DFT results

[r2SCAN+rVV10 shifted to the HSE06 gap] CuMnInSe3 (Cm): computed onset above band gap = 0.13 eV, onset of direct absorption at 10 per μm = 2.32 eV, direct absorption at 589 nm = 7.4 per μm, efficiency of an ideal solar cell 0.5 μm thick by direct absorption = 30.3 %